With HSEsol, we obtain for Cr2NbO8Ti (C222, orthorhombic) a computed energy gap of 0.00 eV. With HSE06+D3, we obtain for C18H12Br4 (P-1, triclinic) (+1.2% biaxial strain in the (001) plane) a largest H–ligand distance in the first coordination shell of 1.087 Å. Calculations on cesium hexafluororhenate(IV) (P-3m1, trigonal) with TASK yield a magnetic moment of 0.33 Bohr magnetons per atom. With PBEsol, we obtain for Co2CuO4Pt (P2/c, monoclinic) (at 4 GPa) an average volume per atom of 9.7 A^3/atom. Calculations on Au2Cu3NiSn2 (Amm2, orthorhombic) with r2SCAN+rVV10 yield a ΔE_f of 0.02 eV/atom. With HSE06+BSE, we obtain for C2H8FN4O4P (Cc, monoclinic) (-1.5% uniaxial strain along [001], other dimensions held) a binding energy of the lowest Q = 0 exciton of 2.968 eV, an E_opt (first bright exciton) of 4.822 eV and a refractive index at 589 nm including excitonic effects of 1.702. With GLLB-SC, we obtain for gahnite (zinc aluminate) (+4.5% shear strain between [001] and [110]) a directionally averaged hole effective mass (harmonic mean) of 1.004 m_e. With r²SCAN, we obtain for Ba2PdCu3Ga4 (P-4m2) a ΔE_f of -0.36 eV/atom. With r²SCAN, we obtain for Li6PO5I (F-43m) (+1% biaxial strain in the (001) plane) an average volume per atom of 11.5 A^3/atom. Calculations on Ta3C (Cmcm) (on the lattice of V3C) with r²SCAN yield an electronic density of states near the Fermi level (within about 0.2 eV) of 0.369 states/eV per atom. With r2SCAN+D3(BJ), we obtain for Hf2S5SeZr (P3m1, trigonal) a ΔE_f of -1.83 eV/atom. Calculations on Cr3HfN2 (P4mm, tetragonal) with PBEsol (remark: doubtful) yield a ΔE_f of -0.75 eV/atom. With HSE06, we obtain for La2MgO4 (Cmce, orthorhombic) (on the lattice of MgIn2O4) an electron effective mass of 0.65 m_e. Calculations on O6SeY2 (I-42m, tetragonal) (on the lattice of Y2SO6) with evGW@r2SCAN yield a computed minimum direct energy gap of 7.764 eV. Calculations on C6H18F2N2Pd (C2/m, monoclinic) with HSE06 yield a computed energy gap of 4.35 eV. With PBEsol+DMFT, we obtain for Fe2Pd6V (Fmmm, orthorhombic) a maximum long-time d-shell magnetic moment in the paramagnetic phase of 2.592 μ_B and a largest equal-time local magnetic moment of any d shell of 2.801 μ_B. With r2SCAN+rVV10, we obtain for Cu2SnSe2Te (Imm2) an average volume per atom of 24.6 A^3/atom. Calculations on tetracyanoethylene (P21/c, monoclinic) (+1.6% biaxial strain in the (010) plane, other dimensions held) with r2SCAN+D3(BJ) yield a computed minimum direct energy gap of 2.320 eV. Calculations on KNaTa2O6 (Amm2) (+3% biaxial strain in the (001) plane) with PBEsol (remark: without LO-TO splitting) yield a highest phonon wavenumber at q = 0 (without LO–TO splitting) of 754 cm-1. With HSE06, we obtain for ordered Rb0.5K0.5CuC2 (P-4m2, tetragonal) (at 6 GPa) a computed minimum direct energy gap of 2.740 eV and a directionally averaged hole effective mass (harmonic mean) of 2.757 m_e. Calculations on N2TeZr2 (P-3m1, trigonal) (+1.5% uniaxial strain along [11-20], other dimensions held) with r²SCAN yield a computed energy gap of 0.00 eV. Calculations on V2FePt5 (P-4m2) with LDA (remark: doubtful) yield an electronic density of states near the Fermi level (within about 0.2 eV) of 0.950 states/eV per atom, a degree of spin polarisation around E_F of -45.90 % and a largest local spin magnetic moment μ_spin of 2.260 μ_B. Calculations on AlHfIr2 (Fm-3m, cubic) with CHGNet 0.3.0 (machine-learned potential) (remark: doubtful: the cell is unstable against strain in DFT) yield a c11 of 197.3 GPa, a c12 of 198.3 GPa and a c44 of -62.12 GPa. With PBEsol, we obtain for Fe4Mn4Pt (I4/mmm, tetragonal) a ΔE_f of 0.08 eV/atom. Calculations on ordered LiHf0.5Zr1.5N3 (Cm, monoclinic) (at 6 GPa) with r²SCAN yield a computed minimum direct energy gap of 2.205 eV. Calculations on C9H7As3 (P-1, triclinic) (at 1 GPa) with r2SCAN+D3(BJ) yield a frequency of the lowest Γ-point optical mode (negative values denote imaginary frequencies) of 30.36 cm-1. With r²SCAN, we obtain for Au5Ga3 (P4/mmm, tetragonal) an electronic density of states near the Fermi level (within about 0.2 eV) of 0.298 states/eV per atom. Calculations on Zr2Pt2S6TeSe (P1) with r²SCAN yield a computed minimum direct energy gap of 0.805 eV. Calculations on Pb3SeTe2 (P-3m1, trigonal) with SCAN yield a computed energy gap of 0.79 eV. Calculations on RbNa5As2 (Immm) (-0.5% biaxial strain in the (010) plane) with PBEsol yield an E_strained − E_unstrained of 0.329 meV per atom and an average of the two in-plane principal stresses (tension taken as positive) of -0.179 GPa. Calculations on C6H3Cl3 (C2/c) (-2.4% biaxial strain in the (001) plane) with PBEsol+D3(BJ) yield a directionally averaged hole effective mass (harmonic mean) of 2.086 m_e. With WC, we obtain for CoGaNi2 (P4/mmm, tetragonal) a magnetic moment of 0.46 Bohr magnetons per atom.